| formula | space group | system | theory | remark | result |
|---|---|---|---|---|---|
| gas-phase reaction Co(thd)2 → Co(thd) + thd | - | thd: 2,2,6,6-tetramethyl-3,5-heptanedionato | r²SCAN-D4//PBE0-D3(BJ) | not checked against measurements | BDE at 298 K 445.2 kJ mol⁻¹ |
| CHCC adsorbed on the Ru(10-15) surface | - | - | RPBE//rev-vdW-DF2 | the same calculation in rev-vdW-DF2 missed its lab check | E_f (vs. CH4(g), H2(g)) 3.96 eV |
| gas-phase reaction Al(C2H5)Cl2 → Al(CH2)Cl2 + CH3 | - | - | ωB97M-V//PBE0-D3(BJ) | not checked against measurements | ΔH_rxn at 298 K 351.3 kJ mol⁻¹ |
| NMe2Pr adsorbed on α-cristobalite SiO2(101) with 4.9 single silanols per nm² | - | coverage 0.61 per nm², intact | RPBE-D3//r²SCAN+rVV10 | the same calculation in r2SCAN+rVV10 missed its lab check | electronic adsorption energy ΔE_ads, exothermic negative -0.93 eV |
| gaseous CF3CF2CH3⁻ | - | doublet, much stretched, anion of: 1,1,1,2,2-pentafluoropropane | ωB97X-D3(BJ) | the ion is at best metastable | shortest C–H interatomic distance 1.090 Å; shortest C-C distance 1.469 Å; shortest C–F interatomic distance 1.345 Å |
| ionizing electron–W(CO)4 collision producing W(CO)3 + CO⁺ + 2e in the gas phase | - | - | B2GP-PLYP-D3(BJ)//ωB97X-D3(BJ) | not checked against measurements | 0 K thermochemical threshold energy 16.01 eV |
| single Rh adatom at a B-type step on Rh(111) with Sn in every other edge site | - | - | transition-state theory on PBEsol | the same calculation in r2SCAN+rVV10 missed its lab check on barriers; the adatom is metastable, as it's lower once it enters or rearranges the surface; the added element's arrangement is assumed | Γ_hop per path on the terrace at 25 °C 1.1e+09 s⁻¹; Γ_hop per path on the terrace at 100 °C 5.1e+09 s⁻¹; Γ_hop per path on the terrace at 250 °C 2.9e+10 s⁻¹; Γ_hop per path on the terrace at 400 °C 7.6e+10 s⁻¹ |
| bare Pt(111) slab | - | one impact of a neutral 14.3 eV Xe atom, incident at 45° from the normal, on a line that passes 1.17 Å from Pt at the top and 1.94 Å from Pt at the top, slab at 0 K, depths below the host's highest atom, negative above it | r²SCAN molecular dynamics | one trajectory, not a mean | slab kinetic energy at 1.3 fs 0.00 eV; slab kinetic energy at 16.5 fs 0.00 eV; slab kinetic energy at 30.6 fs 0.00 eV; slab kinetic energy at 44.8 fs 0.00 eV; slab kinetic energy at 59.1 fs 0.01 eV; slab kinetic energy at 74 fs 0.15 eV |
| decomposition AlHCl* → AlCl* + H* over Al-terminated γ-TiAl(110) | - | - | RPBE//rev-vdW-DF2 | no saddle was found on the path | barrier along the proposed path, relative to the adsorbed reactant 0.15 eV |
| N-for-O substitution in the amorphous Al2O3 layer of an Mo(110)-electrode stack | - | 9.0 Å from the electrode's outer plane at interface 1, in the amorphous Al2O3, at a site bonded to 3 Al, 8.9×10¹³ per cm² | LAK | one site in one model; the defect moves or rebonds away from this site; includes a wider rearrangement of the stack; not checked against measurements | defect formation energy at the electrode Fermi level, referenced to N2 and O2 molecules 3.36 eV |
| surface-bound Ta[N(CH3)2]5 on Al3Ta(110) with aluminum termination | - | - | rev-vdW-DF2 | this method missed its lab check | adsorbate binding energy (negative = attractive) -0.87 eV; ΔE_f [Ta(s), CH4(g), NH3(g), H2(g) reference] 7.64 eV |
| the reaction Si3H8* + Br* → SiH3SiH2SiH2* + HBr* on Si-terminated tetragonal MoSi2(112) | - | - | rev-vdW-DF2 | not checked against measurements | reaction energy E_rxn, non-interacting separate adsorbates 0.63 eV |
| amorphous indium gallium zinc oxide with an atomic ratio of In:Ga:Zn = 4:1:1 | - | O atom (bonded to 3 In; 3.29 Å from the defect) at interstitial H (charge -1; as a hydroxyl; nearest metals Zn at 2.3 Å, In at 2.5 Å, In at 2.6 Å, In at 2.6 Å and In at 2.8 Å) | r²SCAN | such values missed their lab check; a learned potential made the glass; it may ionize in a larger cell; metals trap two of the electrons, and in HSE06 such forms are almost never as stable as charge +1 | ¹⁷O QCC (C_Q) 4.45 MHz; asymmetry parameter of the nuclear quadrupole interaction 0.39 |
| two-atom system of uncharged Co and Kr in free space | - | lowest electronic state found, head-on collision, by centre-of-mass energy | scalar-relativistic PBE0 | not checked against measurements | r_min(E = 1 eV) 2.158 Å; r_min(E = 3 eV) 1.848 Å; r_min(E = 10 eV) 1.544 Å; r_min(E = 30 eV) 1.290 Å; r_min(E = 100 eV) 1.017 Å; r_min(E = 300 eV) 0.800 Å |
| monoclinic HfO2 | P21/c | interstitial Ta, charge -2, spin 1/2, about C1 symmetry, nucleus: Ta with 5 O at 2.12 to 2.22 Å and 3 Hf at 2.56 to 2.84 Å, part of the defect and with the most spin | HSE06 | transition-metal guests' couplings missed their lab check; this charge is never the stable one; much of the isotropic part may be the PAW potential's error; the PAW potential made test molecules' isotropic parts too large; the orbital term is left out, and may be large; the isotropic part lacks core polarization; in a test radical the isotropic part was over 25% off the all-electron value | Fermi contact term of the ¹⁸¹Ta hyperfine coupling 162 MHz |
| amorphous phase of InGaZnO4 (270 K/ps quench) | - | Zn atom (with a share of the trapped electrons; neighbours O at 1.84 and 1.98 Å; nearest metal Ga at 2.45 Å; 1.33 Å from the defect) at an O vacancy (charge 0; the missing O was bonded to 1 In, 1 Ga and 1 Zn; nearest metals Zn at 1.3 Å, Ga at 2.0 Å, In at 2.4 Å, Ga at 3.2 Å and Ga at 3.5 Å) | r²SCAN | such values missed their lab check; a learned potential made the glass | ⁶⁷Zn quadrupole coupling constant (C_Q) 46.6 MHz; asymmetry parameter of the nuclear quadrupole interaction 0.62 |